{"compound": "Au4PCl", "space_group": "P-3", "method": "r²SCAN+rVV10", "magnetic moment [μ_B/atom]": 0.00}